With DFT-r2SCAN, we obtain for an O atom (bonded to 3 Ga; 3.27 Å from the defect) at an O vacancy holding one H (charge -1; as H on metal; the missing O was bonded to 1 In, 1 Ga and 1 Zn; nearest metals Zn at 1.5 Å, Ga at 1.8 Å, In at 2.0 Å, Ga at 2.7 Å and Zn at 3.5 Å) in amorphous oxide with a metal composition of In:Ga:Zn = 2:1:1 (remark: such values missed their lab check; a learned potential made the glass; the structure isn't a minimum in HSE06; it may ionize in a larger cell; metals trap two of the electrons, and in HSE06 such forms are almost never as stable as charge +1) a quadrupole coupling C_Q of ¹⁷O of 4.12 MHz and a field-gradient asymmetry η of 0.05.